Task: estimate the r2SCAN+rVV10 result for monoclinic Na2PSe2S(110) (C2/m).
Answer: E_surf 0.25 J/m²

Task: estimate the r2SCAN+rVV10 result for tetragonal Ba2SrTi2O7(001) (I4/mmm).
Answer: E_surf 0.56 J/m²